Calculations on the etch step (*Si)2SiF2 + HF(g) + H2O(g) → (*Si)SiF3 + *SiH + H2O(g) (HF breaking the Si-Si back bond, with H2O as the proton's relay; once the site has reacted with 1 HF) on Si(111) with every top Si atom bearing a single H (surface unit cell of 1.15 nm²) with RPBE//r²SCAN+rVV10 (remark: r2SCAN+rVV10 missed its lab check on barriers; a lower path may exist) yield an intrinsic barrier from the adsorbed state of 1.85 eV, a TS energy relative to separated reactants of 1.57 eV and an energy barrier of the back reaction from the adsorbed products of 2.16 eV.
Calculations on the reaction O-MoCl4* + AlHMe2 → O-MoHCl3* + AlMe2Cl (ligand swap with a co-reactant; following O-H* + MoCl5 → O-MoCl4* + HCl; the grafted Mo is bonded to one O of the surface) on α-cristobalite SiO2(101) terminated by 4.9 non-geminal single silanol groups per nm² (surface cell area 1.63 nm²) with RPBE//r²SCAN+rVV10 (remark: not checked against measurements; a lower path may exist) yield a forward reaction barrier from the adsorbed state of 0.13 eV, a transition state energy with respect to the isolated reactants of -0.78 eV, a reverse barrier height with respect to the products in their adsorbed state of 0.15 eV and an overall kinetic barrier for reaction and desorption (largest cumulative climb between any state and a later one) of 0.13 eV.